Computed values

* bare NiAl(110) surface, surface Ni atom (bonded to 6 Al and 3 Ni, and to C of the adsorbate; 0.2 Å below the adsorbate-free surface's top heavy atom) beside intact adsorbed CO2, surface coverage 1.08 nm⁻²: r2SCAN ΔSCF on r2SCAN+rVV10 geometries (remark: its lab check passed, but had no case like this; at best metastable, as a reacted form is lower) Fermi-referenced Ni 2p3/2 XPS binding energy calibrated to a single measured peak 853.09 eV, XPS chemical shift of Ni 2p3/2 from the substrate component 0.22 eV, Ni 2p3/2 CLS in the initial-state approximation, relative to the substrate peak 0.18 eV, relaxation contribution to the Ni 2p3/2 chemical shift with respect to the substrate peak 0.04 eV
* clean Co(0001) surface, Ru atom (in C10H9Ru; bonded to 10 C) of reacted RuCp2 (split into C10H9Ru (on Co) and H (on Co)), surface coverage 1.19 nm⁻²: r2SCAN ΔSCF on r2SCAN+rVV10 geometries (remark: its lab check passed, but had no case like this; its calibration, in a metal, may not carry over; other products may be lower; less sure for a transition metal in a compound) Fermi-referenced Ru 3d5/2 XPS binding energy calibrated to a single measured peak 280.52 eV
* gaseous RuO2⁻, doublet, anion of: ruthenium dioxide: ωB97X-D3(BJ) Hirshfeld charge on Ru 0.06 e, net charge on each O atom from Hirshfeld population analysis -0.53 e, unpaired spin population on ruthenium from Hirshfeld analysis 0.92, Hirshfeld spin population per O atom 0.04
* splitting of a free TaCl₅(NH₃) molecule into neutral TaCl₄(NH₃) and Cl fragments: PBE0-D3(BJ)//ωB97X-D3(BJ) (remark: not checked against measurements) energy required to break the bond at T = 0 K 3.76 eV
* amorphous In-Ga-Zn oxide (In:Ga:Zn = 1:1:4), O atom (neighbours Ga at 1.87 Å (which has 3 O), Zn at 2.02 Å (4 O), Zn at 2.03 Å (4 O), In at 2.16 Å (5 O); 2.84 Å from the defect) at an O vacancy holding one H (charge 0; as H on metal; the missing O was bonded to 1 Ga and 2 Zn; nearest metals Ga at 1.8 Å, Zn at 1.9 Å, Zn at 2.1 Å, Zn at 3.2 Å and Zn at 3.2 Å): HSE06 on r2SCAN geometries (remark: a learned potential made the glass; this form is never the stable one in HSE06) integrated s spin density within the atom's PAW sphere 0.005 electrons, n_p↑ − n_p↓ within the atomic PAW sphere 0.039 electrons
* hydroxylated m-HfO₂(1̄11) with terminal and bridging OH coverages of 2.3 and 2.3 nm⁻², surface O atom (bonded to H, O and Hf; donating an H bond to F; 0.2 Å below the adsorbate-free surface's top heavy atom) beside reacted XeF2 (split into Xe (on Hf) and 2 × F (on Hf)), surface coverage 0.76 nm⁻²: r2SCAN ΔSCF on r2SCAN+rVV10 geometries (remark: its lab check passed, but had no case like this; other products may be lower; less sure, as electrons probably drifted into a level that the hole pulls down) O 1s binding energy (referenced to the vacuum level of the adsorbate-free surface, calibrated to one measured line) 538.93 eV, XPS chemical shift of O 1s from the substrate component 3.72 eV, relaxation contribution to the O 1s chemical shift with respect to the substrate peak 0.48 eV
* N-N bond scission in adsorbed N₂ to give 2 N* on Rh(111) precovered by 9.9 O nm⁻², surface cell area 1.01 nm²: rev-vdW-DF2 (remark: the barrier may be too high, as the path starts above the reactants' lowest state; the layer rearranges into a higher form than its reference, and a lower one may exist; the search may have missed a lower arrangement of the layer) N–N separation in the transition state of the bond undergoing scission 1.78 angstrom, modulus of the imaginary harmonic frequency of the transition structure on a rigid slab 606 cm⁻¹, Q_ads^TS (Bader, net) -0.90 e, E_ZPE(TS) − E_ZPE(IS) -0.02 eV
* clean α-Al₂O₃(0001), surface Al atom (bonded to 3 O, and to C of the adsorbate; 0.6 Å above the adsorbate-free surface's top heavy atom) beside reacted ZnMe2 (split into CH3Zn (on O) and CH3 (on Al)), surface coverage 0.73 nm⁻²: HSE06 ΔSCF on r2SCAN+rVV10 geometries (remark: its lab check passed, but had no case like this; other products may be lower) XPS chemical shift of Al 2p3/2 from the substrate component -1.35 eV
* β-trisilicon tetranitride [P6₃/m], point defect Ge(N), 3-fold Si-coordinated N site, mean distance 1.73 Å, total magnetic moment 1 μB for q = +2 and 0 μB for q = +1: DD-r2SCAN (remark: one charge is never the lowest (negative U)) (+1/+2) double donor level above the valence band 0.78 eV, (+1/+2) double donor level below the conduction band 6.17 eV
* clean Ru(0001) surface, reaction Ta(NMe2)5 → C10H29N5Ta* + H* (by C-H scission; Ta(NMe2)5 = pentakis(dimethylamido)tantalum), 1.01 nm² supercell: optB88-vdW//r2SCAN+rVV10 (remark: not checked against measurements) ΔE_rxn (separated reactants → adsorbed products, surface annealed) -2.35 eV
* SrPd₃O₄ [Pm3̄n], at the r2SCAN equilibrium geometry: LAK (remark: it has a gap, or nearly one, in some functional, so may be no metal) average Fermi velocity 1.97 ×10⁵ m/s
* (321) twin boundary in rutile TiO2: r2SCAN (remark: not checked against measurements; may depend on the cell's size; a lower structure may exist; the boundary is a wide layer) W_sep referenced to bulk-cut surfaces after relaxation 1.25 J m⁻²
* bare AlN(101̄0) surface, ordered monolayer of the thiol C8H18S (R-SH → RS* + H*, R = octyl, H* on a surface anion), 1-molecule cell, 3.24 molecules/nm²: rev-vdW-DF2 (remark: this kind of calculation missed its lab check) SAM thickness (uncoated surface's top atom to molecules' top atom, H atoms excluded) 8.3 angstrom
* interstitial O in amorphous In-Ga-Zn oxide (In:Ga:Zn = 3:2:1), at a site where it rests at charge 0 as a peroxide ion, with O bonded to Ga at 1.91 Å, In at 2.16 Å, and O bonded to Zn at 1.98 Å, Ga at 2.01 Å, Fermi level at the conduction band minimum, against ½O2: HSE06 (remark: a learned potential made the glass; not checked against measurements, and a related check on crystals missed; one site in one model) charged-state formation energy (q = 0) 0.82 eV, charged-state formation energy (q = -2) -0.93 eV
* amorphous InGaZnO4, Ga atom (bonded to 5 O; 3.55 Å from the defect) at interstitial H (charge -1; as H on metal; nearest metals In at 1.8 Å, In at 1.8 Å, Ga at 2.7 Å, Ga at 3.1 Å and In at 3.2 Å): r2SCAN (remark: such values missed their lab check; a learned potential made the glass; usually not the lowest form at this charge) ⁷¹Ga C_Q -9.4 MHz, quadrupolar asymmetry 0.87
* a Si dangling bond (backed by two Si and one O) near the interface of HfO2/SiO2 on Si(001) (model 2), 0.5 Å into the Si from interface 1, the upper (001) face of Si against SiO2, total charge +1, reaction: Si-H + H on an anion → bare Si + H2: r2SCAN (remark: one path at one site in one model; the same calculation in HSE06 missed its lab check) E_TS − E_FS 0.73 eV